Simulation summary

RbKAgP [P21/m]
functional: r2SCAN meta-GGA
volume: 29.7 Å³ per atom

WIn8 [I4/mmm]
functional: DFT (PBEsol)
formation energy: 0.32 eV per atom